| Compound | Symmetry | Theory | Valence-band spin splitting [meV] | Linear-in-k valence-band spin-splitting parameter [eV Å] | CB spin splitting [meV] | Spin-splitting parameter α of the conduction band [eV Å] |
|---|---|---|---|---|---|---|
| Rb2Pb2Te2S | C2/m | r2SCAN with spin–orbit coupling | 0.00 | 0.00 | 0.00 | 0.00 |